Computed values

GaTi$_2$N (P6$_3$/mmc), substitutional In on the Ti site, site fraction 1/16 by PET-MAD-S 1.6 (machine-learned potential) => substitution energy 3.76 eV